Computed values

transition state of the gas-phase ligand exchange Pt(CH3)2(cod) + BCl3 → Pt(CH3)(cod)Cl + BCl2CH3, singlet path; cod: 1,5-cyclooctadiene | ωB97X-D3(BJ) | distance between the B and C atoms of the bond being made 1.62 Å | MBO of the forming B–C bond 1.03